DFT results

## amorphous SiO2 with 4.1 OH/nm², reaction O-[C3H9Si]* + Ta(NMe2)5 → O-Ta(NMe2)4* + [C3H9Si]NMe2 (Ta(NMe2)5 = pentakis(dimethylamido)tantalum) at a full inhibitor layer of (dimethylamino)trimethylsilane (bound by SiMe3(NMe2) + H* → SiC3H9* + C2H7N; 2.8 per nm²), in-plane cell area 1.45 nm²
r2SCAN+rVV10 results
remark: not checked against measurements; from a constrained structure, not a true saddle; one patch of a glass that a learned potential made; the slab has a lower form
energy of the transition state with respect to the separated reactants: 2.91 eV
activation barrier from the adsorbed state: 3.57 eV

## amorphous Si3N4 with 4.3×10¹⁴ cm⁻² NH2 and 4.3×10¹⁴ cm⁻² NH, reaction N-H* + Hf(NMe2)4 → N-Hf(NMe2)3* + HNMe2 (Hf(NMe2)4 = tetrakis(dimethylamido)hafnium) at a full inhibitor layer of pivalic acid (bound by tBuCOOH + NH2* → C5H9O2* + NH3; 3.4 per nm²), less one molecule per cell,, in-plane cell area 1.16 nm²
r2SCAN+rVV10 results
remark: not checked against measurements; its edge-sharing tetrahedra may be unusually reactive; one patch of a glass that a learned potential made; the slab has a lower form
energy of the transition state with respect to the separated reactants: 1.74 eV
activation barrier from the adsorbed state: 2.50 eV
change in transition-state energy on inhibition, inhibited minus uninhibited, most favourable site on each surface: 2.65 eV
energy change of reaction from isolated reactants to adsorbed products: 1.21 eV
reaction energy including product desorption, relative to the separated reactants: 0.84 eV